Calculated properties

Q: What does rev-vdW-DF2 give for the reaction Al(CH3CH(CH2)CH3)(dmap)* → Al(CH3CH(CH2)CH3)* + dmap* on Al-terminated NiAl(100) (dmap: 1-dimethylamino-2-propoxide) (remark: DFT didn't follow the whole path)?
A: The TS Al···O distance (bond cleavage) is 2.60 Å, the modulus of the imaginary harmonic frequency of the transition structure on a rigid slab is 119 cm-1 and the zero-point vibrational energy correction to the forward reaction barrier is -0.03 eV.